Simulation summary

Q: What does r2SCAN on HSE06 geometries give for Al on Si's site next to Cl on C's site in 4H-SiC [P63mc] (4H polytype, charge -1, spin 1/2, on the hexagonal site of C and the quasi-cubic site of Si, about C1 symmetry, nucleus: C with 4 Si at 1.83 to 1.90 Å, 1.83 Å from the atom with the most spin) (remark: in a test radical the isotropic part was over 25% off the all-electron value)?
A: The isotropic HFCC for ¹³C is 30.1 MHz and the axial component b of the carbon-13 hyperfine tensor (A∥ = a + 2b) is 2.28 MHz.